| Crystal | Symmetry | Functional | Calculated band gap E_g [eV] |
|---|---|---|---|
| GdCoOsSi2 | #119 | HSE | 0.00 |
| C22H15ClN2 | P-1 | HSE | 3.37 |
| Ba2CuGa3Sn4 | #115 | r²SCAN | 0.00 |
| Ba2CoPtO6 | P-3m1 | HSE | 2.44 |